DFT results

| formula | space group | system | experimental value | theory | remark | result |
|---|---|---|---|---|---|---|
| chalcopyrite AgInTe₂ | - | - | band gap 1.0 eV | HSE06 | - | computed bandgap 1.0 eV |
| Ba₂InO₄ | I4/mmm | (1 0 0) face, 10.5 Å film | - | LDA | - | surface formation energy 1.0 J m⁻² |
| SrSe₂ | C2/c | - | - | PBEsol | - | volume per atom 28 Å^3/atom |
| In3As2Sb | P-3m1 | neutral In vacancy (next to 6 As), 24-atom cell | - | PBEsol | - | mean radial shift ⟨Δr⟩ of the defect's first neighbours (negative if inward) 0.071 Å; largest host-atom relaxation distance 0.291 Å |
| Co2Pt2NiAl | C2/m | - | - | r²SCAN | - | closest atom–atom distance 2.513 Å |
| Ba₄SbBiO | I4mm | (1 0 0) face, 5.2 Å film | - | PBEsol | - | IP 2.3 eV |
| TaNbC₂ | P-6m2 | - | - | PBEsol+DMFT | - | maximum PM-phase persistent d-shell moment 0.018 Bohr magnetons; largest unscreened (instantaneous) d-shell local moment 1.660 Bohr magnetons |
| LaRu₂Ge₂ | I4/mmm | (1 0 0) face, 6.4 Å film | - | PBEsol | - | average DOS within approximately ±0.2 eV of the Fermi level 0.745 states/eV per atom |
| Cd₂Hg₂ZnS₅ | Cm | (0 1 0) face, 6.1 Å film | - | PET-OMAD-S (machine-learned potential) | - | surface formation energy 0.4 J m⁻² |
| AgGa₂Se₄ | I-4 | - | - | TM | - | average DOS within approximately ±0.4 eV of the Fermi level 0.643 states/eV per atom |
| MoW₂Ge₃Si₃ | Amm2 | - | - | PBEsol | - | average DOS within approximately ±0.4 eV of the Fermi level 0.193 states/eV per atom; energy of mixing ΔE_mix (reference states: WGeSi and MoGeSi, both in space group Fmm2) -1.525 meV/atom |
| Ba₂Au | I4/mcm | (1 0 0) face, 7.8 Å film | - | PET-MAD-S 1.6 (machine-learned potential) | - | surface formation energy 0.3 J m⁻² |
| Ga₃Al₅As₈ | Pm | neutral missing Al atom (v_Al) (site 3 of 5), 32-atom cell | - | r²SCAN | doubtful: the moment doesn't fit the electron count, so bands are partly filled on this k-mesh | net spin magnetization integrated over the cell 1.37 Bohr magnetons; largest local magnetic moment (spin contribution) 0.264 Bohr magnetons |
| TaNb₃N₄ | Imm2 | Nb-site Bi (Bi_Nb) (site 1 of 2), 16.7% Bi | - | r²SCAN | - | lattice parameter a 2.993 Å; lattice constant b 11.74 Å; c-axis length 5.190 Å; mean distance between the dopant and its 6 nearest neighbours 2.428 Å; ΔV/V (per-atom volumes) 5.000 % |
| Au2GaSb | I-42d | (110) surface, 11.2 Å film | - | HISS | doubtful: it includes the strain energy of another functional's geometry | surface formation energy 0.5 J m⁻² |
| Rb2CdSn | Cmcm | neutral Rb interstitial, 32-atom cell | - | PBEsol | doubtful | net spin magnetization integrated over the cell 0.316 Bohr magnetons; largest local magnetic moment (spin contribution) 0.009 Bohr magnetons |